{"formula": "3C-silicon carbide", "case": "substitutional Pb on the C site (Pb_C), +3 charge state with 3 unpaired e⁻", "xc": "HSE06 hybrid DFT", "remark": "its small supercell probably lowers the symmetry; from a small supercell, whose images affect the defect strongly", "onsite force constant Φ_ii of the lead atom along any direction [eV/Å²]": 17.2}